Task: estimate the r²SCAN result for missing O atom with N added, near the boundary of amorphous HfO2 on amorphous Al2O3 (0.1 angstroms inside the Al2O3 (amorphous) from interface 1) (remark: one site in one model; the defect moves or rebonds away from this site; a lower structure may be missing; includes a wider rearrangement of the stack; not checked against measurements).
Answer: passivation reaction energy (negative if exothermic) exchanging atoms with N2 molecules (Fermi level at mid-gap of amorphous HfO2) 1.04 eV and passivation reaction energy (negative if exothermic) from NH3, releasing 3/2 H2 (Fermi level at mid-gap of amorphous HfO2) 2.03 eV

Q: What does HISS give for missing O atom with N added, near the boundary of amorphous La2O3 on amorphous SiO2 (0.5 angstroms inside the La2O3 (amorphous) from interface 1) (remark: one site in one model; not checked against measurements)?
A: The passivation reaction energy (negative if exothermic) exchanging atoms with N2 molecules (Fermi level at mid-gap of amorphous La2O3) is -0.69 eV and the passivation reaction energy (negative if exothermic) from NH3, releasing 3/2 H2 (Fermi level at mid-gap of amorphous La2O3) is 0.53 eV.

Task: estimate the r²SCAN result for a regular Si-Si bond with added N near the interface of SiO2 on Si(001) (model 2) (1.9 Å into the Si from interface 1) (remark: one site in one model; the defect moves or rebonds away from this site; not checked against measurements).
Answer: passivation reaction energy (negative if exothermic) exchanging atoms with N2 molecules (Fermi level at mid-gap of Si) -1.17 eV and passivation reaction energy (negative if exothermic) from NH3, releasing 3/2 H2 (Fermi level at mid-gap of Si) -0.18 eV

Q: What does r²SCAN give for a near-interfacial (V_O + N) defect in the a-Al2O3/bixbyite In2O3(001) heterostructure (distance to interface 1: 2.4 Å, bixbyite In2O3 side) (remark: one site in one model; the defect moves or rebonds away from this site; includes a wider rearrangement of the stack; an unsure charge correction; not checked against measurements)?
A: The passivation reaction energy (negative if exothermic) exchanging atoms with N2 molecules (Fermi level at mid-gap of bixbyite In2O3) is 2.66 eV and the passivation reaction energy (negative if exothermic) from NH3, releasing 3/2 H2 (Fermi level at mid-gap of bixbyite In2O3) is 3.65 eV.